First-principles data

Within evGW0@PBEsol, orthorhombic Ca2TaNO3 (Cmcm, orthorhombic) (in the Sr2TaNO3 lattice) is found to have a computed lowest direct band-gap energy E_dir of 2.068 eV. Within GGA-PBEsol, RbHS (R3m) (at 3 GPa) is found to have a computed lowest direct band-gap energy E_dir of 3.268 eV. monoclinic NaInZrSe3 (P2_1/m, monoclinic) (in the AgInZrSe3 lattice) was studied in r²SCAN+rVV10, where its computed lowest direct band-gap energy E_dir equals 0.671 eV. tetragonal HgZn4Te4S (I-4, tetragonal) was studied in TASK, where its computed lowest direct band-gap energy E_dir equals 1.960 eV. MgBeZn4Se6 (P3m1) was studied in revM06, where its computed lowest direct band-gap energy E_dir equals 4.383 eV. Within LDA, orthorhombic BiN2F5 (Immm, orthorhombic) is found to have a computed lowest direct band-gap energy E_dir of 2.574 eV. Within r²SCAN, tetragonal In2GeTe (I-42d, tetragonal) is found to have a computed lowest direct band-gap energy E_dir of 0.172 eV. Within evGW0@r²SCAN, tetragonal ReAlSi (P4/nmm, tetragonal) is found to have a computed lowest direct band-gap energy E_dir of 1.113 eV. tetragonal ordered Sc0.5Al0.5N (P4/mmm, tetragonal) (at a pressure of 1.5 GPa) was studied in HSE, where its computed lowest direct band-gap energy E_dir equals 1.807 eV. rhombohedral HfTi2S6 (R-3, rhombohedral) was studied in LDA, where its computed lowest direct band-gap energy E_dir equals 0.651 eV. Within r²SCAN, rhombohedral Na4RaP2 (R-3m, rhombohedral) (uniaxial strain ∥ [1-100]: -3%, transverse dimensions constant) is found to have a computed lowest direct band-gap energy E_dir of 1.227 eV. tetragonal CaBeZn2O4 (I-42m, tetragonal) was studied in GGA-PBEsol, where its computed lowest direct band-gap energy E_dir equals 2.163 eV. cubic CsRbV2N4 (F-43m, cubic) (uniaxial strain ∥ [110]: +2%, transverse dimensions constant) was studied in DD-RSH-CAM, where its computed lowest direct band-gap energy E_dir equals 1.327 eV. Within r²SCANh, orthorhombic InAl3PSb3 (Pmm2, orthorhombic) is found to have a computed lowest direct band-gap energy E_dir of 1.280 eV. rhombohedral Bi3AsSe6 (R3m, rhombohedral) (biaxial ε_∥ = +2%, (0001) plane) was studied in HSE06+D3(BJ), where its computed lowest direct band-gap energy E_dir equals 0.430 eV. tetragonal Sr2LaNbO6 (I4/m, tetragonal) was studied in MS-B86bl, where its computed lowest direct band-gap energy E_dir equals 3.592 eV. monoclinic CdZn5SSe5 (Pm, monoclinic) was studied in DD-r²SCANH, where its computed lowest direct band-gap energy E_dir equals 2.684 eV. trigonal MgCdZnO3 (P3m1, trigonal) (ε_[1-100] = +1.5%, uniaxial) was studied in GGA-PBEsol, where its computed lowest direct band-gap energy E_dir equals 0.502 eV. rhombohedral MgCdZn3S5 (R3m, rhombohedral) (uniaxial strain ∥ [1-100]: +2%, transverse dimensions constant) was studied in HSE, where its computed lowest direct band-gap energy E_dir equals 2.811 eV. triclinic AlIn3N2PAs (P1, triclinic) (ε_[001] = -2%, uniaxial) was studied in M08-SO, where its computed lowest direct band-gap energy E_dir equals 2.982 eV. orthorhombic Al3P2As (Imm2, orthorhombic) (biaxial ε_∥ = +1%, (100) plane) was studied in GGA-PBEsol, where its computed lowest direct band-gap energy E_dir equals 1.390 eV. Ga2Se3 (I41md) (+1.2% biaxial strain in the (001) plane) was studied in DD-RSH-CAM, where its computed lowest direct band-gap energy E_dir equals 3.295 eV. As measured, unstrained Ga2Se3 (α, sphalerite, F-43m) has a smallest direct gap of 2.1 eV. Within GGA-PBEsol, rhombohedral Ba3Sb2O8 (R-3m, rhombohedral) (biaxial ε_∥ = -1.2%, (0001) plane) is found to have a computed lowest direct band-gap energy E_dir of 2.897 eV. Within evGW0@r²SCAN, tetragonal antiperovskite Li2HOCl is found to have a computed lowest direct band-gap energy E_dir of 9.188 eV. tetragonal TiSi2C3 (I-4m2, tetragonal) (uniaxial strain ∥ [001]: +1.5%, transverse dimensions constant) was studied in r²SCAN0, where its computed lowest direct band-gap energy E_dir equals 2.597 eV. Within HSE, Li2ZnPbO4 (I-42m) (on the lattice of Li2CdPbO4) is found to have a computed lowest direct band-gap energy E_dir of 1.862 eV. Within r²SCAN+SOC, chalcopyrite ZnSiP2 is found to have a computed lowest direct band-gap energy E_dir of 1.551 eV. In experiments on ZnSiP2 (I-42d), the smallest direct gap is 2.98 eV (chalcopyrite, A transition, pseudodirect material). Within optB88-vdW, AlGeP (R3m) (on the lattice of AlSiP) is found to have a computed lowest direct band-gap energy E_dir of 1.206 eV. Within LDA (VWN), rhombohedral GeBi2S4 (R-3m, rhombohedral) (at a pressure of 1.5 GPa) is found to have a computed lowest direct band-gap energy E_dir of 0.507 eV. Within DSH, Ba3CaTa2O9 (P-3m1) (+1.5% shear strain between [1-100] and [11-20]) is found to have a computed lowest direct band-gap energy E_dir of 6.304 eV. rhombohedral Rb2AuCl (R3m, rhombohedral) was studied in HSE, where its computed lowest direct band-gap energy E_dir equals 3.441 eV. Within HSE, orthorhombic In3GaAl2Sb6 (Pmm2, orthorhombic) is found to have a computed lowest direct band-gap energy E_dir of 0.890 eV.